Relaxed structures from a DFT study of Bi on Ge's site next to P on Ge's site in Ge (Fd-3m); at the measured lattice

They can include metastable forms, forms that only their symmetry keeps from distorting, and reference structures, such as a clean host or a free molecule. Many lattices were held, and may come from another functional. Learned potentials proposed many of the starting structures, and made any amorphous part.

A supercell with the defect (1 Bi, 214 Ge and 1 P atoms, charge +1, net moment 1 μB), relaxed in HSE06:
216
Lattice="-16.9712 0.0001 0 -0.0001 16.9732 0 0 0 -16.9735" pbc="T T T"
Ge -16.261 0.713 -16.26
Ge -10.599 0.71 -16.265
Ge -4.952 0.706 -16.269
Ge -13.431 3.53 -16.265
Ge -7.78 3.528 -16.265
Ge -2.125 3.531 -16.262
Ge -16.262 6.348 -16.264
Ge -4.969 6.347 -16.26
Ge -10.602 6.358 -16.264
Ge -13.415 9.19 -16.262
Ge -7.786 9.188 -16.26
Ge -10.604 12.025 -16.26
Ge -4.943 12.007 -16.285
Ge -2.105 14.838 -16.288
Ge -13.417 14.871 -16.26
Ge -7.782 14.854 -16.27
Ge -2.222 9.061 -16.134
Ge -16.114 12.126 -16.11
Ge -6.361 2.119 -14.851
Ge -6.354 13.443 -14.864
Ge -9.19 16.266 -14.851
Ge -3.54 16.252 -14.866
Ge -12.015 2.118 -14.849
Ge -0.708 2.122 -14.849
Ge -14.843 4.943 -14.846
Ge -9.188 4.945 -14.849
Ge -3.536 4.946 -14.849
Ge -0.682 7.735 -14.807
Ge -12.012 7.772 -14.845
Ge -6.37 7.776 -14.849
Ge -14.79 10.58 -14.795
Ge -9.192 10.609 -14.848
Ge -3.559 10.611 -14.821
Ge -12.016 13.439 -14.847
Ge -0.707 13.463 -14.815
Ge -14.846 16.273 -14.85
Ge -13.431 0.707 -13.431
Ge -7.78 0.707 -13.438
Ge -2.122 0.7 -13.443
Ge -16.264 3.53 -13.432
Ge -10.606 3.533 -13.434
Ge -4.953 3.532 -13.434
Ge -2.126 6.34 -13.412
Ge -13.433 6.36 -13.433
Ge -7.78 6.359 -13.432
Ge -16.262 9.192 -13.42
Ge -10.602 9.192 -13.431
Ge -4.97 9.188 -13.419
Ge -13.404 12.025 -13.403
Ge -7.773 12.022 -13.443
Ge -2.121 12.02 -13.428
Ge -4.95 14.847 -13.439
Ge -16.259 14.872 -13.417
Ge -10.605 14.853 -13.434
Ge -14.846 2.118 -12.017
Ge -9.191 2.121 -12.023
Ge -3.536 2.118 -12.03
Ge -12.017 4.946 -12.019
Ge -6.361 4.949 -12.021
Ge -0.702 4.936 -12.009
Ge -14.843 7.773 -12.015
Ge -9.188 7.777 -12.018
Ge -3.537 7.777 -12.018
Ge -12.001 10.604 -12.004
Ge -6.372 10.611 -12.016
Ge -0.706 10.608 -12.014
Ge -14.846 13.44 -12.017
Ge -9.189 13.439 -12.029
Ge -3.538 13.44 -12.02
Ge -12.018 16.265 -12.02
Ge -6.365 16.268 -12.03
Ge -0.71 16.277 -12.015
Ge -16.265 0.709 -10.6
Ge -10.61 0.708 -10.608
Ge -4.955 0.709 -10.614
Ge -13.434 3.532 -10.604
Ge -7.782 3.537 -10.609
Ge -2.127 3.529 -10.602
Ge -16.264 6.359 -10.602
Ge -10.606 6.361 -10.605
Ge -4.953 6.362 -10.604
Ge -13.431 9.192 -10.602
Ge -7.781 9.192 -10.6
Ge -2.126 9.189 -10.604
Ge -16.262 12.025 -10.602
Ge -10.602 12.025 -10.599
Ge -4.957 12.024 -10.607
Ge -13.437 14.853 -10.604
Ge -7.783 14.854 -10.614
Ge -2.125 14.856 -10.608
Ge -12.02 2.121 -9.193
Ge -6.366 2.127 -9.199
Ge -0.707 2.122 -9.194
Ge -14.846 4.945 -9.191
Ge -9.191 4.95 -9.194
Ge -3.536 4.958 -9.19
Ge -12.015 7.776 -9.19
Ge -6.361 7.778 -9.191
Ge -0.708 7.777 -9.195
Ge -14.846 10.61 -9.194
Ge -9.188 10.61 -9.194
Ge -3.541 10.61 -9.199
Ge -12.028 13.439 -9.19
Ge -6.369 13.44 -9.199
Ge -0.708 13.443 -9.198
Ge -14.848 16.266 -9.191
Ge -9.197 16.269 -9.199
Ge -3.537 16.272 -9.2
Ge -13.44 0.707 -7.779
Ge -7.784 0.711 -7.783
Ge -2.128 0.713 -7.785
Ge -16.265 3.528 -7.781
Ge -10.61 3.536 -7.781
Ge -4.955 3.542 -7.781
Ge -13.431 6.358 -7.779
Ge -7.781 6.366 -7.78
Ge -2.121 6.371 -7.772
Ge -16.261 9.188 -7.785
Ge -10.599 9.193 -7.783
Ge -4.952 9.197 -7.778
Ge -13.443 12.021 -7.772
Ge -7.787 12.027 -7.785
Ge -2.126 12.026 -7.787
Ge -16.27 14.851 -7.778
Ge -10.615 14.854 -7.781
Ge -4.96 14.861 -7.792
Ge -14.848 2.119 -6.365
Ge -9.197 2.126 -6.368
Ge -3.537 2.128 -6.371
Ge -12.018 4.948 -6.364
Ge -0.71 4.943 -6.375
Ge -6.365 4.958 -6.367
Ge -14.846 7.777 -6.372
Ge -9.19 7.778 -6.365
Ge -3.539 7.794 -6.351
Ge -12.012 10.612 -6.375
Ge -6.382 10.606 -6.384
Ge -0.707 10.608 -6.38
Ge -14.864 13.441 -6.351
Ge -9.198 13.44 -6.37
Ge -3.545 13.447 -6.388
Ge -12.028 16.269 -6.367
Ge -6.367 16.271 -6.37
Ge -0.704 16.28 -6.379
Ge -16.27 0.706 -4.95
Ge -10.615 0.709 -4.953
Ge -4.96 0.72 -4.96
Ge -13.436 3.532 -4.952
Ge -7.783 3.542 -4.953
Ge -2.125 3.536 -4.955
Ge -16.259 6.346 -4.971
Ge -10.605 6.362 -4.953
Ge -13.417 9.187 -4.97
Ge -7.782 9.198 -4.953
Ge -10.609 12.024 -4.954
Ge -4.997 12.059 -4.995
Ge -7.793 14.862 -4.961
Ge -2.158 14.889 -4.988
Ge -4.949 6.367 -4.947
Ge -2.105 9.216 -4.937
Ge -16.287 12.003 -4.936
Ge -13.441 14.848 -4.947
Ge -0.707 7.744 -3.561
Ge -14.816 10.608 -3.561
Ge -3.591 10.659 -3.589
Ge -0.76 13.479 -3.578
Ge -12.028 2.118 -3.538
Ge -6.369 2.127 -3.539
Ge -0.708 2.126 -3.543
Ge -14.846 4.945 -3.539
Ge -3.538 4.947 -3.539
Ge -9.189 4.957 -3.538
Ge -12.016 7.775 -3.538
Ge -6.354 7.792 -3.542
Ge -9.197 10.61 -3.542
Ge -12.018 13.441 -3.539
Ge -6.389 13.448 -3.547
Ge -14.864 16.252 -3.54
Ge -9.198 16.271 -3.539
Ge -3.545 16.29 -3.546
P -2.347 12.227 -2.325
Ge -16.115 9.039 -2.224
Ge -4.997 14.896 -2.158
Ge -13.443 0.699 -2.12
Ge -7.787 0.713 -2.127
Ge -2.126 0.715 -2.125
Ge -16.261 3.53 -2.125
Ge -10.602 3.527 -2.124
Ge -4.957 3.535 -2.123
Ge -13.404 6.331 -2.124
Ge -7.773 6.371 -2.121
Ge -2.121 6.356 -2.12
Ge -10.604 9.188 -2.124
Ge -4.943 9.213 -2.106
Ge -13.427 12.021 -2.12
Ge -7.788 12.025 -2.124
Ge -16.287 14.837 -2.102
Ge -10.609 14.855 -2.123
Ge -3.592 13.49 -0.758
Ge -14.846 2.122 -0.709
Ge -9.188 2.122 -0.709
Ge -3.541 2.126 -0.709
Ge -12.001 4.932 -0.703
Ge -6.372 4.943 -0.71
Ge -0.706 4.941 -0.707
Ge -14.79 7.723 -0.679
Ge -3.559 7.749 -0.711
Ge -9.192 7.776 -0.708
Ge -12.012 10.608 -0.707
Ge -6.379 10.608 -0.707
Bi -0.721 10.652 -0.75
Ge -9.197 13.443 -0.708
Ge -14.816 13.462 -0.707
Ge -12.012 16.276 -0.71
Ge -6.382 16.285 -0.705
Ge -0.707 16.281 -0.707
